Calculated properties

orthorhombic Y2Ga4ScAlN8 in Amm2, -1% uniaxial strain along [001] | HSE06 hybrid DFT | photon energy at which the absorption coefficient reaches 10 μm⁻¹: 4.242 eV | 589 nm reflectivity: 16.66 % | RI at 589 nm: 2.379 | extinction coefficient at 589 nm: 0.000 | RI at 193 nm: 2.731 | extinction coefficient at 193 nm: 1.548
triclinic C10H7N3 in P-1, -1.2% biaxial strain in the (010) plane | r2SCAN+D3(BJ) (remark: doubtful) | electron effective mass m*: 4.17 m_0
orthorhombic Fe5Co6In in Immm, +1.6% biaxial strain in the (001) plane | BEEF-vdW | magnetization M: 1.96 μB/atom
trigonal Na2BeGeSb2 in P3m1 | DFT (PBEsol) | elastic stiffness constant C33: 38.67 GPa | elastic stiffness constant C44: 7.15 GPa | median optical excitation energy: 2.669 eV | Poisson's ratio νH in the Hill approximation: 0.277 | vL (polycrystal): 3.713 km/s | speed of sound (shear waves, polycrystal): 2.062 km/s
Al2PAs in R3m, -0.8% biaxial strain in the (10-10) plane | HSE06 hybrid DFT | V/N: 21.4 A^3/atom
B4P3As in I-42m | DFT (PBEsol) | speed of sound (shear waves, polycrystal): 6.499 km/s | Debye temperature from elastic constants: 926.4 K
rhombohedral HgMgS2 in R3m | DFT (PBEsol) (remark: doubtful) | average electronic part of the relative permittivity: 6.987 | directionally averaged long-wavelength refractive index: 2.643
orthorhombic Ca2Ga2O5 in Ima2, -1% biaxial strain in the (001) plane | DFT (PBEsol) | electron effective mass m*: 0.32 m_0